Simulation summary

| formula | space group | case | theory | remark | result | lab value |
|---|---|---|---|---|---|---|
| HfZrGe2O8 | Cm | - | optB88-vdW | - | average volume per atom 12.5 Å³/atom | - |
| MgCd4Te3S2 | Cm, #8 | - | r2SCAN+D3(BJ) | - | directionally averaged hole effective mass (harmonic mean) 0.336 m0 | - |
| Ga2NAs | P-4m2, #115 | - | CAM-B3LYP+SOC | - | computed energy band gap 3.10 eV | - |
| CaAuAg3 | I4mm, #107 | - | DFT-LDA | - | density of states N(E) averaged over approximately E_F ± 0.2 eV 0.393 states/eV per atom | - |
| Sr3ZnMg3Si2 | P-62m, #189 | - | revTPSS | - | density of states N(E) averaged over approximately E_F ± 0.2 eV 0.749 states/eV per atom | - |
| As5P3 | P1 | - | PBEsol+D3(BJ) | doubtful: it includes the strain energy of another functional's geometry | mixing energy relative to P and As in the Cmce structure 35.73 meV per atom | - |
| Ti2Sn3S10 | P-3m1, #164 | lattice fixed to that of Hf2Sn3S10 | vdW-DF3-opt1 | - | computed minimum vertical band gap 0.521 eV | - |
| Mg2Cd3S5 | R-3m, #166 | (10-10) biaxial strain, ε = +1% | PET-OMAD-S+D3(BJ) (machine-learned potential) | - | average volume per atom 18.4 Å³/atom | - |
| Mg2PbSnSe4 | P2/m, #10 | lattice fixed to that of Mg2PbSnS4 | M08-HX | - | computed energy band gap 2.27 eV | - |
| CrAl | Pm-3m, #221 | - | r2SCAN meta-GGA | not the ground state | density of states N(E) averaged over approximately E_F ± 0.2 eV 0.330 states/eV per atom; mean magnitude of the group velocity on the Fermi surface 4.334 10⁵ m/s; spin polarization ratio near the Fermi energy -55.85 %; maximum local spin moment 2.792 Bohr magnetons | - |
| NbN | I41md | +2.4% biaxial strain in the (001) plane, other dimensions held | DFT (PBEsol) | doubtful | mean high-frequency relative permittivity 27.18; direction-averaged n(0) 5.213 | - |
| Sr2AuAs | R-3m, #166 | - | HSE06 hybrid DFT | - | computed energy band gap 0.85 eV | - |
| LuZnPO | R-3m, #166 | - | r2SCAN meta-GGA | - | computed energy band gap 1.32 eV | - |
| 15R-zinc monosulfide | - | +3.6% strain along the [11-20] axis, no transverse cell relaxation | GW (G₀W₀@r2SCAN) | - | computed minimum vertical band gap 3.371 eV | unstrained ZnS (β, F-43m): band gap = 3.6 eV (0 K) |
| CsRbMg2Sb2 | P4mm, #99 | - | DFT (PBEsol) | - | softest optical mode frequency at q = 0 (negative if unstable) 56.51 1/cm | - |
| HgCd3O4 | Pmmm, #47 | lattice fixed to that of MnCd3O4 | r2SCAN meta-GGA | - | maximum phonon frequency at Γ (simulation cell) 472.5 1/cm | - |
| HfNb2 | P-62m, #189 | - | DFT-LDA | - | computed energy band gap 0.00 eV | - |
| ZrPt2Se4Te2 | P3m1 | - | rVV10 | - | density of states N(E) averaged over approximately E_F ± 0.2 eV 0.256 states/eV per atom; arithmetic mean of the Voigt and Reuss shear moduli 25.96 GPa; isotropic Young's modulus in the Voigt–Reuss–Hill (VRH) scheme 65.24 GPa; single-crystal elastic constant C11 121.7 GPa; single-crystal elastic constant C12 36.74 GPa; single-crystal elastic constant C13 24.97 GPa | - |
| CdPbSb2 | I-42d, #122 | lattice fixed to that of CdSnSb2 | r2SCAN meta-GGA | - | mean nearest-neighbor separation 2.809 Å; average Pb-site bond length (4 nearest neighbors) 2.883 Å | - |
| MgHg2Zn3S6 | P3m1, #156 | pressurized to 0.5 GPa | HSE06 hybrid DFT | - | computed energy band gap 1.86 eV | - |
| Co4PdPt3 | I4/mmm, #139 | - | EAM (force field) | - | arithmetic mean of the Voigt and Reuss shear moduli 66.47 GPa; isotropic Young's modulus in the Voigt–Reuss–Hill (VRH) scheme 181.9 GPa; maximum phonon frequency at Γ (simulation cell) 266.0 1/cm; ν_H 0.368; speed of sound (longitudinal, polycrystalline) 4.622 km s⁻¹; transverse sound velocity v_t of the polycrystalline aggregate 2.111 km s⁻¹ | - |
| YAg3Ge | P4mm, #99 | - | HSE06 hybrid DFT | - | average volume per atom 20.8 Å³/atom | - |
| KNaTiF6 | P312, #149 | (10-10) biaxial strain, ε = +2% | GW (G₀W₀@r2SCAN) | - | computed energy band gap 9.91 eV | - |
| L12 TaRh3 | - | uniaxially strained by -2.4% along [001] | HSE06 hybrid DFT | - | density of states N(E) averaged over approximately E_F ± 0.2 eV 0.334 states/eV per atom; mean magnitude of the group velocity on the Fermi surface 7.038 10⁵ m/s; energy difference ΔE with respect to the unstrained lattice 9.474 meV per atom; uniaxial tensile stress (negative in compression) -8.434 GPa | - |